Computed values

Crystal, System, Functional, Remark, (+3/+2) charge transition level above the VBM of amorphous InGa3Zn2O8 [eV]
C substituting for O near the a-HfO2/a-InGa3Zn2O8 interface, "d_int = 0.1 Å (in a-HfO2, from interface #1)", TASK, one site in one model; a metastable level in HSE06; includes a wider rearrangement of the stack; its depth differs with its charge; the same calculation in HSE06 missed its lab check, 1.73